Computed values

cubic Laves phase YbCo2, (001) in-plane biaxial strain of +2% by r2SCAN meta-GGA → theoretical E_gap 0.00 eV
MnPtCu2 (space group I4/mmm), uniaxial [110] strain of +4.5%, laterally clamped by PBEsol+DMFT → theoretical E_gap 0.00 eV
AgRhSe2 (space group R-3m), on the lattice of NaRhSe2 by r2SCAN meta-GGA → theoretical E_gap 0.19 eV
In2GaAsSb2 (space group Cm) by HSE06 hybrid DFT → theoretical E_gap 0.00 eV
ZrIrAgAl (space group F-43m) by r2SCAN meta-GGA → theoretical E_gap 0.00 eV
InGa2P2As (space group Imm2) by mBJ → theoretical E_gap 1.65 eV
MgHgO2 (space group R-3m), -1.2% uniaxial strain along [0001] by HSE06 hybrid DFT → theoretical E_gap 3.21 eV
VTl2F4 (space group I4/mmm), ε_biax = +2.4% in the (001) plane, all other strains zero by HSE06 hybrid DFT → theoretical E_gap 1.40 eV